{"formula": "olivine-type CaYGaO4", "sg": "Pnma", "xc": "r2SCAN+rVV10", "density [g/cm³]": 4.47, "formation energy ΔEcp relative to the most competing phases [meV/atom]": -1, "cohesion energy [eV per atom]": 6.14}
{"formula": "trirutile zinc tantalate", "xc": "r²SCAN", "density [g/cm³]": 8.42, "formation energy ΔEcp relative to the most competing phases [meV/atom]": 7, "cohesion energy [eV per atom]": 6.61}
{"formula": "triclinic LiHgZn2AlS5", "sg": "P1, #1", "xc": "r2SCAN+rVV10", "density [g/cm³]": 4.27, "formation energy ΔEcp relative to the most competing phases [meV/atom]": 22, "cohesion energy [eV per atom]": 3.48}
{"formula": "monoclinic B4O3N2", "sg": "Cm, #8", "xc": "r²SCAN", "density [g/cm³]": 2.27, "formation energy ΔEcp relative to the most competing phases [meV/atom]": 21, "cohesion energy [eV per atom]": 6.74}
{"formula": "half-Heusler HfRhSb", "xc": "r²SCAN", "density [g/cm³]": 10.91, "formation energy ΔEcp relative to the most competing phases [meV/atom]": -299, "cohesion energy [eV per atom]": 5.86}
{"formula": "BeP2", "sg": "C2/c", "xc": "r²SCAN", "density [g/cm³]": 2.49, "formation energy ΔEcp relative to the most competing phases [meV/atom]": -217, "cohesion energy [eV per atom]": 3.92, "experiment": "BeP2 (phase not stated): density = 2.49 g/cm³"}
{"formula": "orthorhombic KMnO(PO4)", "sg": "Pna21, #33", "xc": "r2SCAN+U", "density [g/cm³]": 3.39, "formation energy ΔEcp relative to the most competing phases [meV/atom]": -22}
{"formula": "cubic LiCuTe", "sg": "F-43m, #216", "xc": "r2SCAN+rVV10", "density [g/cm³]": 5.90, "formation energy ΔEcp relative to the most competing phases [meV/atom]": 15, "cohesion energy [eV per atom]": 3.36}
{"formula": "tetragonal LuCuHfS4", "sg": "P4122, #91", "xc": "r²SCAN", "density [g/cm³]": 6.19, "formation energy ΔEcp relative to the most competing phases [meV/atom]": -20, "cohesion energy [eV per atom]": 5.46}
{"formula": "HfFePt2", "sg": "I4/mmm", "xc": "r²SCAN", "density [g/cm³]": 16.64, "formation energy ΔEcp relative to the most competing phases [meV/atom]": 51, "cohesion energy [eV per atom]": 6.44, "density of states at the Fermi level [per eV per atom]": 0.44}
{"formula": "monoclinic GeS (germanium monosulfide)", "sg": "Pm, #6", "xc": "r2SCAN+rVV10", "density [g/cm³]": 4.16, "formation energy ΔEcp relative to the most competing phases [meV/atom]": 40, "cohesion energy [eV per atom]": 3.83, "experiment": "GeS (Pnma): cohesive energy = 715 kJ/mol (heats of formation); GeS (amorphous): density = 3.31 g/cm³ (freshly precipitated powder)"}
{"formula": "tetragonal W7TcSi2", "sg": "P4/mmm, #123", "xc": "r²SCAN", "density [g/cm³]": 15.96, "formation energy ΔEcp relative to the most competing phases [meV/atom]": 43, "cohesion energy [eV per atom]": 7.26, "density of states at the Fermi level [per eV per atom]": 0.34}
{"formula": "PrNiF6", "sg": "P-1", "xc": "r2SCAN+U", "density [g/cm³]": 5.72, "formation energy ΔEcp relative to the most competing phases [meV/atom]": 46}
{"formula": "full-Heusler Fe2TaAl", "sg": "Fm-3m", "xc": "r²SCAN", "density [g/cm³]": 10.52, "formation energy ΔEcp relative to the most competing phases [meV/atom]": -36, "cohesion energy [eV per atom]": 5.51}
{"formula": "orthorhombic La3In2Se5", "sg": "Cmmm, #65", "xc": "rev-vdW-DF2", "density [g/cm³]": 6.00, "formation energy ΔEcp relative to the most competing phases [meV/atom]": 196, "density of states at the Fermi level [per eV per atom]": 0.47}
{"formula": "TiCrFe2Sb2", "sg": "I-42d", "xc": "GGA-PBEsol", "density [g/cm³]": 7.97, "formation energy ΔEcp relative to the most competing phases [meV/atom]": 57, "density of states at the Fermi level [per eV per atom]": 0.07}
{"formula": "monoclinic Hf2Zr2TiC3N2", "sg": "C2/m, #12", "xc": "GGA-PBEsol", "density [g/cm³]": 9.26, "formation energy ΔEcp relative to the most competing phases [meV/atom]": 41, "density of states at the Fermi level [per eV per atom]": 0.24}
{"formula": "triclinic KMnSiO2F4", "sg": "P-1, #2", "xc": "r2SCAN+U", "density [g/cm³]": 2.71, "formation energy ΔEcp relative to the most competing phases [meV/atom]": 79}
{"formula": "orthorhombic BaAu2SiSe4", "sg": "I222, #23", "xc": "r2SCAN+rVV10", "density [g/cm³]": 6.74, "formation energy ΔEcp relative to the most competing phases [meV/atom]": 26, "cohesion energy [eV per atom]": 4.03}
{"formula": "AgCdBeAlS4", "sg": "I-4", "xc": "r2SCAN+rVV10", "density [g/cm³]": 4.02, "formation energy ΔEcp relative to the most competing phases [meV/atom]": 12, "cohesion energy [eV per atom]": 4.00}
{"formula": "15R-silicon carbide", "xc": "r²SCAN", "density [g/cm³]": 3.22, "formation energy ΔEcp relative to the most competing phases [meV/atom]": -299, "cohesion energy [eV per atom]": 6.44, "experiment": "density = 3.21 g/cm³ (15R); SiC (phase not stated): cohesive energy = 6.34 eV per atom"}
{"formula": "monoclinic Ag3MgAu6Al2O6", "sg": "Cm, #8", "xc": "r²SCAN", "density [g/cm³]": 11.54, "formation energy ΔEcp relative to the most competing phases [meV/atom]": 70, "cohesion energy [eV per atom]": 4.33, "density of states at the Fermi level [per eV per atom]": 0.10}
{"formula": "trigonal Ta4TeSe7S", "sg": "P3m1, #156", "xc": "r2SCAN+D4", "density [g/cm³]": 6.80, "formation energy ΔEcp relative to the most competing phases [meV/atom]": 197, "density of states at the Fermi level [per eV per atom]": 0.45}
{"formula": "cubic Pb3Zr12O10", "sg": "Fm-3m, #225", "xc": "r²SCAN", "density [g/cm³]": 7.99, "formation energy ΔEcp relative to the most competing phases [meV/atom]": 117, "cohesion energy [eV per atom]": 6.49, "density of states at the Fermi level [per eV per atom]": 0.44}
{"formula": "In5Se", "sg": "C2/m", "xc": "r2SCAN+rVV10", "density [g/cm³]": 6.73, "cohesion energy [eV per atom]": 2.82, "density of states at the Fermi level [per eV per atom]": 0.37}
{"formula": "cubic Ag3NbS4", "sg": "P-43m, #215", "xc": "r2SCAN+rVV10", "density [g/cm³]": 4.21, "formation energy ΔEcp relative to the most competing phases [meV/atom]": 41, "cohesion energy [eV per atom]": 4.08}
{"formula": "monoclinic Ag (elemental silver)", "sg": "C2/m, #12", "xc": "GGA-PBEsol", "density [g/cm³]": 9.75, "formation energy ΔEcp relative to the most competing phases [meV/atom]": 70, "density of states at the Fermi level [per eV per atom]": 0.30, "experiment": "Ag (Fm-3m): density = 10.5 g/cm³ (bulk)"}
{"formula": "monoclinic Bi24V2O41", "sg": "C2, #5", "xc": "r²SCAN", "density [g/cm³]": 8.80, "formation energy ΔEcp relative to the most competing phases [meV/atom]": -9, "cohesion energy [eV per atom]": 4.14}
{"formula": "orthorhombic TaRh4Zn2", "sg": "Cmmm, #65", "xc": "r²SCAN", "density [g/cm³]": 12.18, "formation energy ΔEcp relative to the most competing phases [meV/atom]": 115, "cohesion energy [eV per atom]": 5.17, "density of states at the Fermi level [per eV per atom]": 0.42}
{"formula": "orthorhombic ordered Cd0.5Zn0.5S", "sg": "Pna21, #33", "xc": "r²SCAN", "density [g/cm³]": 4.50, "formation energy ΔEcp relative to the most competing phases [meV/atom]": 6}
{"formula": "monoclinic Sr4Bi6Se13", "sg": "P21/m, #11", "xc": "r2SCAN+rVV10", "density [g/cm³]": 6.55, "formation energy ΔEcp relative to the most competing phases [meV/atom]": -6, "cohesion energy [eV per atom]": 3.65}
{"formula": "cubic Hf6NbN8", "sg": "Fm-3m, #225", "xc": "GGA-PBEsol", "density [g/cm³]": 11.96, "formation energy ΔEcp relative to the most competing phases [meV/atom]": 31, "density of states at the Fermi level [per eV per atom]": 0.27}